DFT (r2SCAN) run on Mo6SnS8 (R-3) (remark: doubtful) finished: density of electronic states g(E) within roughly 0.4 eV on either side of the Fermi level = 0.473 states/eV per atom
r²SCAN+rVV10 run on ScIrAs (P-62m) finished: density of electronic states g(E) within roughly 0.4 eV on either side of the Fermi level = 0.461 states/eV per atom
r²SCAN+rVV10 run on PtPdTe2S2 (Pm), Br substituting for S (next to 2 Pd and 1 Pt), 1 in 8 finished: density of electronic states g(E) within roughly 0.4 eV on either side of the Fermi level = 0.367 states/eV per atom
DFT (PBEsol) run on C1 Ge1 Si2 (No. 156), P_Si (3-fold site), 1 out of 18 finished: density of electronic states g(E) within roughly 0.4 eV on either side of the Fermi level = 0.188 states/eV per atom
DFT-LDA run on WRu3O8 (R-3), F substituting for O (next to 3 Ru), 6.25% F finished: density of electronic states g(E) within roughly 0.4 eV on either side of the Fermi level = 0.564 states/eV per atom
DFT-LDA run on Mo1 N2 V1 (No. 187) finished: density of electronic states g(E) within roughly 0.4 eV on either side of the Fermi level = 0.476 states/eV per atom
RPBE run on Sr3In (Fm-3m) finished: density of electronic states g(E) within roughly 0.4 eV on either side of the Fermi level = 0.703 states/eV per atom, Hill shear modulus = 7.56 GPa, aggregate Young's modulus Y (VRH) = 19.89 GPa, second-order elastic constant C11 = 22.38 GPa, second-order elastic constant C12 = 15.71 GPa, second-order elastic constant C44 = 12.95 GPa
DFT (r2SCAN) run on Ca1 Cd3 (No. 221), V_Cd⁰, calculated in a cell of 32 atoms finished: density of electronic states g(E) within roughly 0.4 eV on either side of the Fermi level = 0.488 states/eV per atom
rev-vdW-DF2 run on TiMoSeTe3 (P3m1), Br substituting for Se, 1 in 4 finished: density of electronic states g(E) within roughly 0.4 eV on either side of the Fermi level = 0.532 states/eV per atom
optB88-vdW run on Si2 Ti1 W1 (No. 187), Hf_W, 1 out of 9 finished: density of electronic states g(E) within roughly 0.4 eV on either side of the Fermi level = 0.551 states/eV per atom
DFT (r2SCAN) run on Ba1 Si4 Sr1 (No. 164), Ni_Si (site 1 of 2), 1 out of 16 finished: density of electronic states g(E) within roughly 0.4 eV on either side of the Fermi level = 0.335 states/eV per atom
PBE+D3(BJ) run on Mo1 S8 Sn1 W2 (No. 156) finished: density of electronic states g(E) within roughly 0.4 eV on either side of the Fermi level = 0.079 states/eV per atom
DFT (PBEsol) run on Pd2Si (P31m) finished: density of electronic states g(E) within roughly 0.4 eV on either side of the Fermi level = 0.203 states/eV per atom
DFT (PBE) run on Mn2 P1 (No. 189), Se_P (site 1 of 2), 16.7% Se substitution finished: density of electronic states g(E) within roughly 0.4 eV on either side of the Fermi level = 0.836 states/eV per atom, spin polarization near E_F = 18.78 %, M_tot per cell = 21.64 Bohr magnetons, max. atomic spin moment m_s = 2.708 Bohr magnetons
DFT (PBEsol) run on Al1 Sc1 (No. 166), H_i⁰, +4.5% biaxial strain in the (111) plane, 32-atom supercell finished: density of electronic states g(E) within roughly 0.4 eV on either side of the Fermi level = 0.630 states/eV per atom
LAK run on Ge4 Hf1 Si4 V3 (No. 21) finished: density of electronic states g(E) within roughly 0.4 eV on either side of the Fermi level = 0.437 states/eV per atom
DFT (PBEsol) run on Hf1 N5 Nb1 Zr3 (No. 44) finished: density of electronic states g(E) within roughly 0.4 eV on either side of the Fermi level = 0.359 states/eV per atom
rev-vdW-DF2 run on C1 N2 Ta6 (No. 149) finished: density of electronic states g(E) within roughly 0.4 eV on either side of the Fermi level = 0.304 states/eV per atom
DFT (PBE) run on Co9Cu5 (P3m1) finished: density of electronic states g(E) within roughly 0.4 eV on either side of the Fermi level = 0.867 states/eV per atom, spin polarization near E_F = -54.74 %, max. atomic spin moment m_s = 1.651 Bohr magnetons
DFT (r2SCAN) run on Co1 Ge2 Pt3 Si2 (No. 6) finished: density of electronic states g(E) within roughly 0.4 eV on either side of the Fermi level = 0.270 states/eV per atom
GFN1-xTB (tight binding) run on Nb1 S2 Se2 W1 (No. 6) finished: density of electronic states g(E) within roughly 0.4 eV on either side of the Fermi level = 0.546 states/eV per atom
vdW-DF run on Ge1 Hg2 Li4 Mg1 (No. 160), Li_Hg⁰ (14-fold site), calculated in a cell of 32 atoms finished: density of electronic states g(E) within roughly 0.4 eV on either side of the Fermi level = 0.252 states/eV per atom
DFT (PBEsol) run on WC-type HfN finished: density of electronic states g(E) within roughly 0.4 eV on either side of the Fermi level = 0.623 states/eV per atom
DFT-LDA run on P (No. 64), S_P, 1 out of 24 finished: density of electronic states g(E) within roughly 0.4 eV on either side of the Fermi level = 0.174 states/eV per atom